Compound, Symmetry, Case, Theory, Remark, Result
SnSiGe2, R-3m, biaxially strained by +1.5% in the (0001) plane, MACE-MPA-0 (machine-learned potential), -, volume 25.7 Å³/atom
Se, P3121, at 4 GPa, PBE0, doubtful: it includes the strain energy of another functional's geometry, enthalpy relative to the P3221 structure -0.340 meV/atom
In4GaPAs4, I4mm, -, PBE, -, density of states within about 0.2 eV of the Fermi level 0.560 states/eV per atom
Pb4S3Se, -, freestanding sheet, LDA, doubtful, ionization energy 4.51 eV
In3Ga, Cmmm, -, r2SCAN, -, energy of formation 0.05 eV/atom
Ge2Bi3SbTe8, -, "sheet, +1.5% biaxial strain in its plane", PBE, -, ionization energy 5.13 eV
Sn2Ge5Si, Pm, "ε_[100] = +1.5%, uniaxial", PBEsol, -, longest distance from Ge to its first shell of neighbours 2.634 Å; mean transverse strain -0.336 %
AlBP2, P-6m2, -, HSE06@PBE, -, theoretical band gap 1.35 eV
half-Heusler LiMgP, F-43m, "ε_[110] = +1%, uniaxial", PBEsol, -, density 1.932 g/cm³; mean distance to the nearest neighbour 2.581 Å; shortest distance from P to its first shell of neighbours 2.579 Å; longest distance from P to its first shell of neighbours 2.601 Å; mean transverse strain -0.189 %
PtNiCu3, R3m, biaxially strained by +1% in the (0001) plane, PBEsol, -, "density of states within about 0.2 eV of the Fermi level 0.783 states/eV per atom; spin polarisation near the Fermi level -44.05 %; largest spin moment on one atom 0.431 μB; energy relative to the unstrained cell 2.980 meV/atom; mean in-plane stress, positive in tension 3.823 GPa"
HfZrS4, P-3m1, biaxially strained by +0.8% in the (0001) plane, HSEsol, -, theoretical smallest direct gap 2.183 eV
YAgO2, P63/mmc, biaxially strained by +3.6% in the (0001) plane, PBE, without LO-TO splitting, top optical phonon 611 cm-1